Calculated properties

Task: estimate the HSE result for substitutional Zn on the Ag site (next to 8 Ag and 4 Sn) in Ag₅Sn₂ (space group P-1) (1 in 20).
Answer: near-Fermi-level density of states (DOS, window half-width ≈ 0.4 eV) 0.260 states/eV per atom